## tetragonal AlIn2Zr(100) surface (space group I4/mmm), 10.3-Å-thick slab
r2SCAN+D3(BJ) results
work function: 4.2 eV

## monoclinic Fr5Br2I3(110) surface (space group C2/m), 10.1-Å-thick slab
HSE06 results
calculated smallest direct gap: 4.237 eV

## LiNbO3-type TiZnO3 (space group R3c), Bi substitutional on Ti, 1 out of 8
r2SCAN+rVV10 results
calculated widest gap near the Fermi level: 1.405 eV
calculated gap between filled and empty levels: 0.164 eV
measured: undoped TiZnO3 (R-3): band gap 3.1 eV

## ST12 Ge(100) surface, H-passivated thin film, t = 14.8 Å
optB88-vdW results
remark: doubtful: it includes the strain energy of another functional's geometry
surface energy relative to the bulk and H2 molecules: 0.459 J/m²